compound & symmetry & system & functional & remark & surface energy [J/m2] & lab value \\
\hline
Ti4CrMnInSb & Pmm2 & (112) surface & DFT (r2SCAN) & - & 1.36 & - \\
trigonal BiInBa & P3m1 & (11-20) surface plane & r2SCAN+rVV10 & - & 0.55 & - \\
tetragonal Pd5IrZr2 & P4/mmm & (113) surface plane & DFT (r2SCAN) & - & 2.12 & - \\
monoclinic Ba2SiTe4 & P2_1/m & (011) surface plane & DFT (r2SCAN) & - & 0.21 & - \\
monoclinic Ba2Fe3O8 & C2 & (110) surface plane & r2SCAN+U & - & 0.75 & - \\
triclinic BaAu2As2O8 & P-1 & (011) surface plane & DFT (r2SCAN) & - & 0.16 & - \\
alpha-tellurium dioxide & P4_12_12 & (100) surface plane & DFT (r2SCAN) & - & 0.46 & - \\
cubic ZnMg3O4 & Pm-3m & (210) surface plane & DFT (r2SCAN) & - & 1.68 & - \\
hexagonal magnesium polonide & P6_3mc & (21-30) surface plane & DFT (r2SCAN) & - & 0.28 & - \\
triclinic CrAg2CO2F6 & P-1 & (1-11) surface plane & DFT (r2SCAN) & - & 0.14 & - \\
rhombohedral NiHgO3 & R-3c & (10-11) surface plane & DFT (r2SCAN) & - & 1.02 & - \\
rhombohedral Ta2HfC2 & R-3m & (01-18) surface plane & DFT (r2SCAN) & - & 2.69 & - \\
cubic Ba3SbI3 & Pm-3m & (210) surface plane & DFT (r2SCAN) & - & 0.30 & - \\
monoclinic AlCoNa2O4 & P2/m & (10-1) surface plane, no spin & DFT (r2SCAN) & - & 1.02 & - \\
hexagonal Bi2ZrY2Se & P6_3/mmc & (10-10) surface plane & DFT (r2SCAN) & perhaps lowered by a distortion & 0.89 & - \\
orthorhombic SnPb3AuKRbCs & Pmn2_1 & (101) surface plane, another cut & r2SCAN+rVV10 & may be polar & 0.31 & - \\
Zr3O & P-31m & (10-11) surface & DFT (r2SCAN) & - & 1.95 & - \\
monoclinic Zr4Rb5F21 & P2_1 & (110) surface plane & r2SCAN+rVV10 & - & 0.37 & - \\
tetragonal diiron boride & - & (312) surface plane & DFT (r2SCAN) & - & 2.73 & - \\
K3BiTe3 & P213 & (110) surface & r2SCAN+rVV10 & - & 0.31 & - \\
tetragonal AuCsGeS4 & P4_2/mnm & (112) surface plane & DFT (r2SCAN) & may be polar & 0.26 & - \\
NiAs-type chromium monotelluride & P6_3/mmc & (20-23) surface plane & DFT (r2SCAN) & - & 0.45 & - \\
SrMgZr2N4 & R-3m & (01-18) surface & DFT (r2SCAN) & - & 0.95 & - \\
triclinic CdI2Cl3 & P-1 & (-111) surface plane & r2SCAN+rVV10 & - & 0.19 & - \\
hexagonal Fe6Mn & P-6m2 & (11-22) surface plane & DFT (r2SCAN) & - & 2.06 & - \\
tetragonal NiMn4 & I4/m & (210) surface plane & DFT (r2SCAN) & - & 1.73 & - \\
hexagonal V3CS2 & P6_3/mmc & (0001) surface plane & DFT (r2SCAN) & - & 0.94 & - \\
orthorhombic FeMnB & Cmcm & (010) surface plane & DFT (r2SCAN) & - & 2.00 & - \\
brookite titanium dioxide & Pbca & (021) surface plane & DFT (r2SCAN) & - & 0.87 & TiO2 (brookite, Pbca): mean surface energy 1 J/m² (calorimetry) \\
Fe2CoCu & P4/mmm & (100) surface & DFT (r2SCAN) & - & 2.64 & - \\
CsCuHfS3 & Pnma & (210) surface & DFT (r2SCAN) & - & 0.44 & - \\
tetragonal SnPb3Te4 & P4/mmm & (111) surface plane & r2SCAN+rVV10 & - & 0.37 & - \\